Simulation summary

With r2SCAN+U, we obtain for CaMnSbO6 in P-31c (at 600 K) (remark: metallic, and in good metals electrons carry most of the heat; the lattice part leaves out scattering by electrons, so may be too high) a lattice thermal conductivity (a) of 3.0 W/(m K), a lattice thermal conductivity (b) of 3.0 W/(m K) and a lattice thermal conductivity (c) of 1.3 W/(m K).

With r²SCAN, we obtain for MgGeN2 in Cm (at 300 K) a lattice thermal conductivity (a) of 58 W/(m K), a lattice thermal conductivity (b) of 80 W/(m K) and a lattice thermal conductivity (c) of 49 W/(m K).